Within r²SCAN, Ti2Mn2CoRhSi2 in P-4m2 is found to have a 11 component of the elastic stiffness tensor in Voigt notation of 426 GPa, a 12 component of the elastic stiffness tensor in Voigt notation of 151 GPa, a 13 component of the elastic stiffness tensor in Voigt notation of 138 GPa, a 33 component of the elastic stiffness tensor in Voigt notation of 443 GPa, a 44 component of the elastic stiffness tensor in Voigt notation of 138 GPa and a 66 component of the elastic stiffness tensor in Voigt notation of 153 GPa.
Mg6Rh5Ga in Immm was studied in r²SCAN, where its 11 component of the elastic stiffness tensor in Voigt notation equals 212 GPa, its 12 component of the elastic stiffness tensor in Voigt notation equals 88.8 GPa, its 13 component of the elastic stiffness tensor in Voigt notation equals 54.0 GPa, its 22 component of the elastic stiffness tensor in Voigt notation equals 139 GPa, its 23 component of the elastic stiffness tensor in Voigt notation equals 106 GPa and its 33 component of the elastic stiffness tensor in Voigt notation equals 200 GPa.
Within r²SCAN, HfCuZn11 in C2/m is found to have a 46 component of the elastic stiffness tensor in Voigt notation of 0.8 GPa.
Within r²SCAN, Sr3Ca3Ru4O14 in P1 is found to have a 45 component of the elastic stiffness tensor in Voigt notation of 1.7 GPa, a 46 component of the elastic stiffness tensor in Voigt notation of -2.3 GPa and a 56 component of the elastic stiffness tensor in Voigt notation of 1.2 GPa.